Li₂MgSiTe₃Se (Cm) | HSE06 hybrid DFT | calculated direct gap Eg^dir: 2.21 eV | calculated fundamental gap including spin–orbit effects: 2.13 eV
NaCd₂AlO₄ (Pmn2₁) | HSE06 hybrid DFT | calculated direct gap Eg^dir: 3.17 eV | calculated fundamental gap including spin–orbit effects: 2.96 eV
Mg₆TiSe₈ (Fm-3m) | HSE06 hybrid DFT | calculated direct gap Eg^dir: 1.93 eV
Tl₂C₂O₄ (Pbam) | HSE06 hybrid DFT | calculated direct gap Eg^dir: 3.74 eV
MnV₂S₃ (Immm) | HSE06 hybrid DFT | calculated direct gap Eg^dir: 2.93 eV
Na₂NbSbO₆ (R3) | HSE06 hybrid DFT | calculated direct gap Eg^dir: 4.52 eV | calculated fundamental gap including spin–orbit effects: 4.49 eV
HgZn₃S₄ (P-43m) | HSE06 hybrid DFT | calculated direct gap Eg^dir: 2.44 eV
La₄Nd₂O₉ (C2/m) | HSE06 hybrid DFT (remark: 4f levels left out) | calculated direct gap Eg^dir: 5.43 eV
Sr₂VO₃N (P2₁/c) | r2SCAN meta-GGA | calculated direct gap Eg^dir: 3.46 eV
Na₂HfNbSi₂O₈(PO₄) (Cc) | HSE06 hybrid DFT | calculated direct gap Eg^dir: 4.60 eV | calculated fundamental gap including spin–orbit effects: 4.57 eV
Mg₁₈Ti₆O₂₃ (Pmmm) | HSE06 hybrid DFT | calculated direct gap Eg^dir: 1.26 eV
Mg₄HfO₆ (C2) | HSE06 hybrid DFT | calculated direct gap Eg^dir: 6.66 eV | calculated fundamental gap including spin–orbit effects: 6.64 eV
Ag₂HgSiSeS₃ (Cm) | HSE06 hybrid DFT | calculated direct gap Eg^dir: 1.54 eV | calculated fundamental gap including spin–orbit effects: 1.34 eV | theoretical density: 5.50 g/cm³ | E_hull (compound itself excluded from the hull): 26 meV atom⁻¹
RbLa3Hf4Sb2Te2O24 (P-3) | HSE06 hybrid DFT | calculated direct gap Eg^dir: 5.06 eV
Si₅O₄N₄ (Pmn2₁) | HSE06 hybrid DFT | calculated direct gap Eg^dir: 6.31 eV
Ti2Co2SnTe (P-4m2) | HSE06 hybrid DFT | calculated direct gap Eg^dir: 1.32 eV